First-principles data

RP-type layered perovskite Sr2HfO4, unstressed P42/ncm phase, ideal Ruddlesden-Popper setting with a ≤ b | PBEsol on r2SCAN+rVV10 geometries (remark: not checked against measurements) | mean Z*_aa(O): -2.60 e | mean Born charge of oxygen in the b direction: -2.60 e | average Born effective charge of O along the c axis: -2.55 e
MgCl2 bulk phase in R-3m, etch reaction MgCl2(s) + 2 THF(g) → MgCl2(THF)2(g) | r2SCAN+rVV10 | overall energy of reaction per atom etched: 0.20 eV
Rh in Fm-3m, jump of one solute Si atom into a neighboring Rh vacancy, 2.69 Å jump with fractional vector 0, 0.5, 0.5 | PBEsol + a wind-force scattering model (remark: the same calculation in r2SCAN missed its lab check; its sign is often wrong in transition metals) | wind effective valence times resistivity, K, with the current parallel to the atomic jump (negative sign for a wind force along the electron flow): 70 μΩ-cm
pristine tungsten (110) substrate, C atom (bonded to H, O and 2 C) of intact adsorbed iPrOH, areal coverage of 0.88 per square nanometer | r2SCAN on r2SCAN+rVV10 geometries | ground-state q_Bader(C): 0.43 e | net Bader charge of the core-ionized carbon atom, core-hole charge included: -0.64 e | change in adsorbate Bader electron population from the ground state to the core-hole state (overestimates electron transfer): 0.43
amorphous In-Ga-Zn-O (In:Ga:Zn = 1:2:1), O atom (bonded to 1 In, 2 Ga and 1 Zn; 2.88 Å from the defect) at interstitial H (charge -1; as H on metal; nearest metals Ga at 1.5 Å, Ga at 2.7 Å, In at 2.8 Å, Ga at 3.0 Å and Ga at 3.0 Å) | r²SCAN (remark: such values missed their lab check; a learned potential made the glass; usually not the lowest form at this charge; includes a lasting rearrangement of the glass; the sign means little, as η is near 1) | NQCC C_Q for ¹⁷O: -2.10 MHz | quadrupolar asymmetry parameter η_Q: 0.90
monoclinic ZrO2 in P21/c, Mg on Zr's site next to a vacancy of O, charge 0, on the O site with 3 Zr at 2.05 to 2.16 Å | r²SCAN | mean Bader charge on 2 O atoms at 2.0 Å from the defect centre: -1.36 e | net atomic charge from Bader analysis for one O atom 2.1 Å from the center of the defect: -1.34 e | net atomic charge from Bader analysis for one O atom 2.6 Å from the center of the defect: -1.38 e | net atomic charge from Bader analysis for one O atom 2.7 Å from the center of the defect: -1.37 e | net atomic charge from Bader analysis for one Zr atom 2.9 Å from the center of the defect: 2.61 e | Bader charge on a single O atom at 3.2 Å from the defect centre, the lower of 2 distinct values there: -1.38 e
the aqueous equilibrium [SiF4(OH)2]²⁻ + HF ⇌ [SiF5(OH)]²⁻ + H2O | ωB97M-V/C-PCM//B3LYP-D4 with no outer waters (remark: not checked against measurements, and ωB97M-V/SMD's mean absolute error on binding constants is 8.1 log units) | base-10 logarithm of the equilibrium constant at 25 °C: 12.3
Hf0.5Zr0.5O2:(Sc,F) in the polar Pca2₁ phase, 6.25% cation-site Sc and 3.12% anion-site F, fully relaxed, single Hf15Zr15Sc2O62F2 SQS | GGA-PBEsol | average low-frequency dielectric constant at constant strain: 23.6 | κ along the long axis a (static, fixed strain): 20.8 | static relative permittivity ε_r along the b axis at constant strain: 25.4 | ε_33^S (static, polar axis c): 24.5
the reaction NH2* + O* → NH* + OH* on Si-terminated hexagonal MoSi2(10-11) | harmonic transition-state theory on optB88-vdW//rev-vdW-DF2 (remark: the same calculation in rev-vdW-DF2 missed its lab check on barriers) | log10 of the forward rate constant in s⁻¹ at 200 °C, per site at unit coverages: 2.7 | log10 of the forward rate constant in s⁻¹ at 300 °C, per site at unit coverages: 4.7 | log10 of the forward rate constant in s⁻¹ at 400 °C, per site at unit coverages: 6.1 | log10 k_b (s⁻¹ per site, unit coverages) at 300 °C: 8.0
isolated neutral Xe–Ta atom pair, lowest-lying state found, central collision (b = 0), energy in the centre-of-mass frame | scalar-relativistic MP2 (remark: not checked against measurements; lacks spin-orbit coupling, which matters here) | distance of closest approach at 1 eV: 2.486 Å | distance of closest approach at 3 eV: 2.194 Å | distance of closest approach at 10 eV: 1.891 Å | distance of closest approach at 30 eV: 1.604 Å | distance of closest approach at 100 eV: 1.285 Å
underdense amorphous InGaZnO4 of density 5.53 g/cm³, O vacancy (charge +1; the missing O was bonded to 2 In, 1 Ga and 1 Zn; nearest metals Zn at 1.7 Å, Ga at 1.9 Å, In at 2.3 Å, In at 2.7 Å and Zn at 3.8 Å) | HSE06 on r2SCAN geometries (remark: not checked against measurements; a learned potential made the glass; this form is never the stable one in HSE06) | overall ESR hyperfine broadening from In, Ga and H nuclei (standard deviation σ): 11.0 mT | rms width of the whole ESR spectrum from In, Ga and H hyperfine coupling with the dominant nucleus omitted: 8.1 mT | spin-density participation ratio normalised to a cell of about 170 atoms: 0.043
H-covered Si0.5Ge0.5(001)-2×1, reaction H* + H* → H2(g) (recombinative desorption) at neighbouring atoms of two dimers in one row (Si-H and Si-H), surface supercell of 2.46 nm² | r2SCAN+rVV10 (remark: one random arrangement of the alloy) | ZPVE correction to the activation barrier: -0.10 eV | zero-point correction to ΔE_rxn, to the separated products: -0.16 eV